Calculated properties

Calculations on the (Ba_Hf + Ba_Hf) complex in monoclinic hafnium(IV) oxide (space group P2₁/c) (charge -1, spin 1/2, about C1 symmetry, nucleus: Hf with 8 O at 2.12 to 2.32 Å, 2.32 Å from the atom with the most spin) with DD-PBE0 on HSE06 geometries (remark: this charge is never the stable one; the isotropic part lacks core polarization) yield an isotropic hyperfine coupling constant of ¹⁷⁷Hf of -15.2 MHz and a dipolar ¹⁷⁷Hf hyperfine coupling constant T (A∥ = a_iso + 2T) of -0.69 MHz.